formula; system; theory; shortest adsorbate–surface N–In distance [Å]; largest Δd(N-O) on adsorption [Å]
NO adsorbed on hydroxylated bixbyite In2O3(111), with 3.4 bridging OH per nm²; coverage 0.56 per nm², intact; r²SCAN+rVV10; 2.61; 0.004